Computed values

compound & space group & case & theory & remark & result \\
\hline
GaCl$_2$(C$_2$H$_4$)⁺ formation from gas-phase GaCl$_3$(C$_2$H$_4$) (e⁻ + GaCl$_3$(C$_2$H$_4$) → GaCl$_2$(C$_2$H$_4$)⁺ + Cl + 2e⁻) & - & - & CCSD(T)//ωB97X-D3(BJ) & not checked against measurements & 0 K thermochemical limit for the reaction 11.26 eV \\
α-cristobalite SiO2(101) with 4.9 single silanols per nm² & - & C atom (bonded to 3 H and N; one of 6 alike) of intact adsorbed Al(NMe2)3, coverage 0.61 per nm² & r2SCAN ΔSCF on r2SCAN+rVV10 geometries & not checked against measurements; at best metastable, as a reacted form is lower & C 1s CLS (reference: C bonded to 3 H and N in gas-phase Al(N(CH3)2)3) -0.20 eV; initial-state part of the C 1s shift (relative to C bonded to 3 H and N in gaseous Al(NMe2)3) 0.46 eV; final-state (screening) part of the C 1s shift (relative to C bonded to 3 H and N in gaseous Al(NMe2)3) -0.66 eV \\
reactant complex of the gas-phase reaction Ru(tmm)(CO)2 + HOSiH2OSiH2OH → RuH(OSiH2OSiH2OH)(tmm)(CO)2 & - & singlet; second reactant: a molecular model of a pair of neighbouring silanols; surface modeled: silica; tmm: trimethylenemethane & PW6B95-D3(BJ)//ωB97X-D3(BJ) & not checked against measurements & H(298 K) − ΣH(free reactants, 298 K) -116.6 kJ mol⁻¹ \\
c-Si & - & B on a lattice site (B$_{\mathrm{Si}}$), q = -1 & r²SCAN & - & off-center displacement of B 0.00 Å \\
adsorbate-free (111) surface of CoSi$_2$ with Si/Co/Si as its top three atomic layers & - & surface Si atom (bonded to 3 Co and 3 Si, and to O of the adsorbate; level with the adsorbate-free surface's top heavy atom) beside reacted H2O2 (split into OH (on Si) and OH (on Co and Si)), surface coverage 0.91 nm⁻² & PBEsol ΔSCF on r2SCAN+rVV10 geometries & its lab check passed, but had no case like this; other products may be lower & Si 2p3/2 core-level binding energy relative to E$_F$ (calibrated against one experimental peak) 99.73 eV; Si 2p3/2 core-level shift with respect to the substrate line 0.15 eV \\
the aqueous cleavage of the Si-As bond of Si(OH)3-AsH2 (a cluster model of arsenic-doped silicon) by F⁻ & - & 3 further explicit waters, etchant at 1 mol/L, associative path & r2SCAN-D4/SMD//B3LYP-D4 & this method missed its lab check & reactant-complex free energy at 25 °C, referenced to the free reactants 5.9 kJ mol⁻¹; G$_{rel}$ of the 1st TS (forming Si–F bond, 25 °C, zero at separated reactants) 35.8 kJ mol⁻¹; Gibbs free energy of the first intermediate (adduct) relative to the separated reactants at 25 °C 27.6 kJ mol⁻¹; ΔG(IM2) relative to isolated reactants (bond cleaved, new group on central atom, T = 25 °C) -12.0 kJ mol⁻¹; Gibbs energy ΔG of transition state 3 (hydrogen transfer step) with respect to infinitely separated reactants at 25 °C -5.1 kJ mol⁻¹; relative free energy of the product complex (PC) at 25 °C, with the sum of the isolated reactants set to zero -54.2 kJ mol⁻¹ \\
adsorbate-free Ru(0001) against model SiOCH (methylated a-SiO$_2$, 2.8 Si-bound CH$_3$ and 1.4 OH per square nanometre) & - & initial uptake of tricarbonyl(2,3-dimethylbutadiene)ruthenium after the inhibitor butanal (100 Pa; a full layer wherever it stays), under 10 Pa of precursor & transition-state theory on optB88-vdW//r2SCAN+rVV10 (no better than guessing on published processes) & r2SCAN+rVV10 missed its lab check on sticking probabilities; first steps on ideal surfaces, not a film's selectivity; one patch of a glass that a learned potential made; the slab may have a lower form; this approach missed its lab check on selectivity; uptake on Ru(0001) may be too high; uptake on SiOCH may be too low & log10 of the ratio of the uptake rate on Ru(0001) to that on SiOCH at 150 °C -3.2 \\
EtSH adsorbed on β-Si3N4(0001) with 6.0 F and 6.0 NH per nm² & - & adsorbed as the whole molecule, 0.67 per square nanometre & RPBE-D3//r2SCAN+rVV10 & not checked against measurements & adsorption energy, negative when adsorption is favourable -0.43 eV \\
F⁻-mediated splitting of SiH$_2$(GeH$_3$)-GeH$_3$ (SiGe model cluster) at its Si–Ge bond under aqueous conditions & - & 3 additional explicit water molecules, 1 M etchant, associative mechanism & LC-ωPBE-D3(BJ)/SMD//B3LYP-D4 & this method missed its lab check & reactant-complex free energy at 25 °C, referenced to the free reactants 34.8 kJ mol⁻¹; G$_{rel}$ of the 1st TS (forming Si–F bond, 25 °C, zero at separated reactants) 66.1 kJ mol⁻¹; Gibbs free energy of the first intermediate (adduct) relative to the separated reactants at 25 °C 60.3 kJ mol⁻¹; ΔG(IM2) relative to isolated reactants (bond cleaved, new group on central atom, T = 25 °C) 96.0 kJ mol⁻¹; free-energy change for forming the third intermediate (cleaved bond, new group at the reaction centre) from the separated reactants at 25 °C 92.5 kJ mol⁻¹; fourth transition-state free energy with respect to infinitely separated reactants (hydrogen transfer, 25 °C) 95.7 kJ mol⁻¹ \\
reaction AlH2(N(CH3)2)* → AlH2* + N(CH3)2* on Al-terminated γ-TiAl(110) & - & - & harmonic transition-state theory on rev-vdW-DF2 & this method missed its lab check on barriers & log10 of the forward rate constant in s⁻¹ at 200 °C 4.8; log10 of the forward rate constant in s⁻¹ at 300 °C 6.3; log10 of the forward rate constant in s⁻¹ at 400 °C 7.4; log10 of the site-normalized backward rate constant in s⁻¹ at unit coverages, 300 °C 8.7; log10 of the reactive uptake coefficient per gas-surface collision at T = 300 °C 0.0 \\
amorphous phase of In-Ga-Zn-O with 4:1:1 cation stoichiometry & - & H atom (neighbours Zn at 1.75 Å (which has 3 O), In at 1.90 Å (5 O); nearest O at 2.61 and 2.67 Å) at an O vacancy holding two H (charge 0; as two H on metals; the missing O was bonded to 2 In, 1 Ga and 1 Zn; nearest metals Ga at 2.0 Å, In at 2.4 Å, Zn at 2.4 Å, In at 2.5 Å and In at 3.2 Å) & LAK on r2SCAN geometries & such values missed their lab check, which had only other elements; a learned potential made the glass & ²H quadrupole coupling constant C_Q 0.067 MHz; EFG asymmetry parameter η 0.07 \\
solid In2(C7H10F6NO2)2(Me)4 (C7H10F6NO2 has SMILES COCCNCC([O-])(C(F)(F)F)C(F)(F)F) & - & molecular crystal, space group P21/c, 2 formula units per primitive cell & rev-vdW-DF2 & this method missed its lab check on differences between like compounds; melting and decomposition are ignored; this method overstates metal-organics' vapor pressures, on average over tenfold; this functional's sublimation energies depend on the pseudopotentials & log₁₀[p$_{vap}$(25 °C)/Pa] -4.5; log₁₀[p$_{vap}$(100 °C)/Pa] 0.0; log₁₀[p$_{vap}$(150 °C)/Pa] 2.1; log₁₀[p$_{vap}$(200 °C)/Pa] 3.7; equilibrium sublimation temperature at p = 1 Torr 425 K \\
GaInO$_4$Zn & P2/m & N-for-O substitution (N$_{\mathrm{O}}$), ordered-cation cell, O site, neighbours 2 Ga + 2 Zn, d$_{avg}$ = 1.99 Å, M = 2 μB (q = +1), M = 1 μB (q = 0), metastable at q = 0 & DD-r2SCAN & one charge is never the lowest (negative U); such values missed their lab check & PL band width W(0 K) for electron capture by the +1 state 0.49 eV \\
Sr-doped polar orthorhombic HfO$_2$ (Pca2₁) with Sr on 3.12% of cation sites and charge-compensating vacancies on 1.56% of O sites & - & no applied stress, one quasirandom Hf$_{31}$SrO$_{63}$ supercell, single-domain homogeneous reversal, Pbcm-mediated, O crossing from one side of the cation planes to the other & r2SCAN+rVV10 & - & volume per cation site (TS) 32.62 Å³; computed band gap E$_g$ (at the transition state) 3.91 eV \\
*Al(C$_2$H$_5$)$_2$(CH$_3$) → *Al(C$_2$H$_5$)(CH$_3$) + *C$_2$H$_5$ on the Al-terminated (110) facet of Al$_3$Ta & - & - & rev-vdW-DF2 & this method puts whole depositions too far uphill & reaction energy for separately adsorbed reactants and products 0.14 eV \\
Si2 adsorbed on Al/Ni-terminated NiAl(110) & - & - & r2SCAN+rVV10//rev-vdW-DF2 & the same calculation in rev-vdW-DF2 missed its lab check & ΔE$_{form}$ (ref. SiH$_4$(g) and H$_2$(g)) -0.17 eV \\